{"compound": "TaAs2", "space_group": "C2/m", "method": "GGA-PBEsol", "remark": "doubtful: it includes the strain energy of another functional's geometry", "E_f [eV per atom]": -0.51}